[r2SCAN+rVV10] amorphous SiO₂ with a surface OH density of 4.1 nm⁻², band of the O-H stretch of hydrogen-bonded OH bonded to Si (the higher in wavenumber of 2 such; one mode per cell) at the reacting site before the step (O)2Hf(NEtMe)2* + H2O → (O)2Hf(NEtMe)(OH)* + HNEtMe (earlier: Hf(NEtMe)4 binds at O-H and loses NEtMe as HNEtMe, then the grafted group loses NEtMe as HNEtMe to another O-H), 1.5 nm² surface cell (remark: such values missed their lab check in r2SCAN+rVV10; one small patch, and a learned potential made the glass; rough for a hydrogen-bonded group): anharmonic wavenumber ν̃_anh (Morse approximation) = 3370 cm-1